{"compound": "freestanding (0001)-oriented film of wurtzite ZnO (P63mc, 4 cation layers thick)", "system": "cell: 2×2, cell area: 36 Å², adsorbates per cell: 2 × (F⁻ on positive face + H⁺ on negative face)", "method": "PBEsol on r2SCAN+rVV10 geometries", "remark": "not checked against measurements", "E_surf (mean of both faces, relative to the crystal and free HF at 0 K) [J/m2]": 0.33, "total energy minus the energies of bulk wurtzite (B4, P63mc) and isolated HF at 0 K [meV per cation]": 91.7}
{"compound": "CH3C(CH)CH2* + O* → CH2C(CH)CH2* + OH* on Ru(10-15)", "method": "rev-vdW-DF2", "stretched C-H bond length in the TS geometry (bond breaking) [Å]": 1.49, "r(H···O) of the newly forming bond in the transition structure [Å]": 1.33, "imaginary frequency of the transition state (magnitude, rigid slab) [1/cm]": 1486, "net Bader charge on the adsorbate in the activated complex [e]": -1.34, "ZPE correction to the forward barrier [eV]": -0.16}
{"compound": "otherwise Cl-terminated Si(001)-(2×1)", "system": "reaction SiH3CH3(g) → SiH2CH3* + H* (dissociative adsorption) at the two atoms of one dimer (bare Si and bare Si), A = 2.36 nm² per surface cell", "method": "HSE06-D3(BJ)//r2SCAN+rVV10", "remark": "not checked against measurements", "adsorption energy before reaction, E(adsorbed) − E(separated) [eV]": -0.91, "E_rxn (product vs. separated reactants) [eV]": -2.61}
{"compound": "amorphous In-Ga-Zn oxide (In:Ga:Zn = 1:2:1)", "system": "O atom (neighbours Ga at 1.84 Å (which has 4 O), Ga at 1.85 Å (4 O), Zn at 1.99 Å (4 O)), defect-free, quenched sample 1", "method": "LAK ΔSCF on r2SCAN geometries", "remark": "not checked against measurements; a learned potential made the glass", "ΔBE(O 1s) relative to the O mean in the defect-free film [eV]": 0.22}